Simulation summary

* isolated Sc atom on free-standing monolayer h-BN with a 55-77 Stone-Wales defect, at the site with the largest binding energy: r²SCAN+rVV10 Δz from the sheet mid-plane (positive upward) -1.33 Å, atoms-in-molecules (AIM) charge on Sc 1.78 e, μ_Sc (Hirshfeld) 0.33 μB, M_tot 1 μB, closest Sc–N distance 1.97 Å, closest Sc–B distance 2.33 Å
* single Cs atom on free-standing monolayer 1H-WS₂ with one S of the top layer substituted by O, adatom binding site reached from the lower side: r²SCAN+rVV10 (remark: this method missed its lab check) Δz from the sheet mid-plane (positive upward) -4.44 Å
* single Ca atom on freestanding 1H-WSe₂ monolayer with one Se vacancy in the top Se layer, adatom binding site reached from the lower side: r²SCAN+rVV10 (remark: this method missed its lab check) Δz from the sheet mid-plane (positive upward) -3.50 Å
* one Sr atom on suspended single-layer 1H-WS₂ with a pair of neighbouring V_S in the upper face, at the energy maximum along the penetration reaction coordinate: r²SCAN+rVV10 Δz from the sheet mid-plane (positive upward) 0.58 Å, atoms-in-molecules (AIM) charge on Sr 1.24 e, μ_Sr (Hirshfeld) 0.04 μB, M_tot 0.0 μB, closest Sr–S distance 2.58 Å, closest Sr–W distance 2.61 Å
* lone vanadium adatom on suspended monolayer 1H-WSe₂ with one W and three of its coordinating Se atoms missing, cut from the upper surface, adsorption from the upper side, relaxed: r²SCAN+rVV10 (remark: this method missed its lab check) Δz from the sheet mid-plane (positive upward) -0.15 Å
* one F atom on free-standing monolayer 1H-MoS2 with one S vacancy in the upper face, at the transition state for passing through: r²SCAN+rVV10 (remark: bonds of the sheet break open) z − z_mid (height above the sheet's mid-plane) -0.74 Å, partial charge on F (Bader) -0.74 e, local magnetic moment of F (PAW sphere) 0.04 μB, closest F···Mo contact distance between guest and sheet 1.96 Å, max. atomic displacement (sheet) 1.27 Å, energy penalty for distortion of the host sheet 5.06 eV
* one He atom on free-standing monolayer h-BN with a triangular 16-atom hole (ten B and six N) whose 12 rim atoms are replaced by O, physisorption well, upper side, with the relaxed defect's faces distinguishable and one taken as upper: r²SCAN+rVV10 z − z_mid (height above the sheet's mid-plane) 0.59 Å, in-plane radial distance r from the defect center 0.15 Å, partial charge on He (Bader) 0.00 e, closest He···O contact distance between guest and sheet 3.79 Å, max. atomic displacement (sheet) 0.04 Å, net spin magnetisation 0.00 μB
* single Cl atom on free-standing 1L h-BN with a 5-7-7-5 Stone–Wales defect, binding site reached from the side opposite the upper one, the two sides of the relaxed defect differing: r²SCAN+rVV10 (remark: bonds of the sheet break open; new bonds form within the sheet; the atom heals the defect) z − z_mid (height above the sheet's mid-plane) -2.57 Å, partial charge on Cl (Bader) -0.31 e, local magnetic moment of Cl (PAW sphere) 0.50 μB, closest Cl···N contact distance between guest and sheet 2.55 Å, max. atomic displacement (sheet) 1.05 Å, net spin magnetisation 1 μB
* single H atom on a freestanding 1H-WSe₂ monolayer with one Se vacancy in the top surface, deposited from below, where it comes to rest: r²SCAN+rVV10 z − z_mid (height above the sheet's mid-plane) -3.09 Å, partial charge on H (Bader) -0.02 e, local magnetic moment of H (PAW sphere) 0.00 μB, closest H···Se contact distance between guest and sheet 1.50 Å, max. atomic displacement (sheet) 0.24 Å, net spin magnetisation 1 μB
* single Ca atom on free-standing monolayer 1H-TaS₂ with one S of the top layer substituted by O, adsorption from the upper side, relaxed: rev-vdW-DF2 (remark: the same calculation in r2SCAN+rVV10 missed its lab check) Δz from the sheet mid-plane (positive upward) 2.88 Å